Calculated properties

formula, theory, remark, platinum-carbon distance in the activated complex (bond being broken) [angstrom], "imaginary frequency of the transition state (magnitude, rigid slab) [1/cm]", "q_ads(TS), net Bader charge [e]", ΔZPE‡ (forward) [eV]
reaction Pt(MeCp)* → Pt* + (MeCp)* on Si-terminated PtSi(011) (axes b < a < c), rev-vdW-DF2, the saddle is mainly another motion than the bond's breaking, 2.57, 88, -1.10, -0.04